DFT results

We ran DFT-r2SCAN on Heusler MgNi<sub>2</sub>In [Fm-3m] (remark: not checked against measurements) and found that its In p contribution to the projected density of states at the Fermi level is 21 %.
When LiCu<sub>2</sub>Ge [Fm-3m] is calculated with DFT-r2SCAN (remark: not checked against measurements), the Ge p contribution to the projected density of states at the Fermi level is 51 %.
When PdAl<sub>2</sub> [Fm-3m] is calculated with DFT-r2SCAN (remark: not checked against measurements), the Pd-s fraction of the projected DOS at the Fermi energy is 2 %, the Pd p contribution to the projected density of states at the Fermi level is 4 %, the PDOS_Pd-d(E<sub>F</sub>)/ΣPDOS(E<sub>F</sub>) is 15 %, the Al-s fraction of the projected DOS at the Fermi energy is 9 %, the Al p contribution to the projected density of states at the Fermi level is 69 % and the PDOS_Al-d(E<sub>F</sub>)/ΣPDOS(E<sub>F</sub>) is 1 %.
When Li<sub>2</sub>PtIn [F-43m] is calculated with DFT-r2SCAN (remark: not checked against measurements), the In p contribution to the projected density of states at the Fermi level is 54 %.
We ran DFT-r2SCAN on CaPt<sub>5</sub> [P6/mmm] (remark: not checked against measurements) and found that its Ca-s fraction of the projected DOS at the Fermi energy is 2 %, its PDOS_Ca-d(E<sub>F</sub>)/ΣPDOS(E<sub>F</sub>) is 1 %, its Pt-s fraction of the projected DOS at the Fermi energy is 9 %, its Pt p contribution to the projected density of states at the Fermi level is 4 % and its PDOS_Pt-d(E<sub>F</sub>)/ΣPDOS(E<sub>F</sub>) is 84 %.
We ran DFT-r2SCAN on Zr<sub>2</sub>Si [I4/mcm] (remark: not checked against measurements) and found that its Zr-s fraction of the projected DOS at the Fermi energy is 5 %, its Zr p contribution to the projected density of states at the Fermi level is 4 %, its PDOS_Zr-d(E<sub>F</sub>)/ΣPDOS(E<sub>F</sub>) is 81 %, its Si-s fraction of the projected DOS at the Fermi energy is 1 %, its Si p contribution to the projected density of states at the Fermi level is 7 % and its PDOS_Si-d(E<sub>F</sub>)/ΣPDOS(E<sub>F</sub>) is 1 %.
When rock-salt SnP is calculated with DFT-r2SCAN (remark: not checked against measurements), the Sn-s fraction of the projected DOS at the Fermi energy is 23 %, the Sn p contribution to the projected density of states at the Fermi level is 31 %, the PDOS_Sn-d(E<sub>F</sub>)/ΣPDOS(E<sub>F</sub>) is 1 %, the P-s fraction of the projected DOS at the Fermi energy is 4 %, the P p contribution to the projected density of states at the Fermi level is 38 % and the PDOS_P-d(E<sub>F</sub>)/ΣPDOS(E<sub>F</sub>) is 2 %.
When fcc Rh is calculated with DFT-r2SCAN (remark: not checked against measurements), the Rh-s fraction of the projected DOS at the Fermi energy is 3 %, the Rh p contribution to the projected density of states at the Fermi level is 1 % and the PDOS_Rh-d(E<sub>F</sub>)/ΣPDOS(E<sub>F</sub>) is 96 %.